{"compound": "near-interfacial nitrogen vacancy in the Si₄O₅N₂/Si(001) system", "system": "3.4 Å into the amorphous Si4O5N2 from interface 1, at a site bonded to 3 Si", "method": "TASK", "remark": "one site in one model; one charge is only metastable; the same calculation in HSE06 missed its lab check", "transition level above valence band of Si (0/-1) [eV]": 1.06}
{"compound": "H_i near the interfaces of the Hf₀.₅Zr₀.₅O₂/SiO₂/Si(001) stack", "system": "2.0 Å into the amorphous Hf0.5Zr0.5O2 from interface 3, the second interface of SiO2 with Hf0.5Zr0.5O2, bonded to 1 O at charge +1, bonded to 1 Hf + 1 Zr at charge -1", "method": "DFT-HSE06", "remark": "one site in one model; its depth differs with its charge; this method missed its lab check", "transition level above valence band of Si (+1/-1) [eV]": 0.45, "transition level below conduction band of Si (+1/-1) [eV]": 0.67, "transition level above valence band of amorphous Hf0.5Zr0.5O2 (+1/-1) [eV]": 3.71, "transition level below conduction band of amorphous Hf0.5Zr0.5O2 (+1/-1) [eV]": 1.60, "transition level above valence band of amorphous SiO2 (+1/-1) [eV]": 4.31, "transition level below conduction band of amorphous SiO2 (+1/-1) [eV]": 3.16}